First-principles data

orthorhombic Au4 Pd3 (space group Immm, orthorhombic) was studied in EAM (force field), where its volume equals 16 Å^3/atom.
Within PBEsol, the (010) surface plane of orthorhombic Ge4 Hf1 Sc1 (space group Amm2, orthorhombic) (d_slab = 11.4 Å) is found to have a work function of 4.4 eV.
monoclinic ordered Hg0.5Zn0.25Cd0.25S (space group Cm, monoclinic) was studied in PBEsol, where its volume equals 24 Å^3/atom.
A 2D slab of monoclinic Hf1 In2 Se3 (space group P21/m, monoclinic) (1 monolayer) was studied in LDA, where its mh* (harmonic average over directions) equals 0.423 mₑ.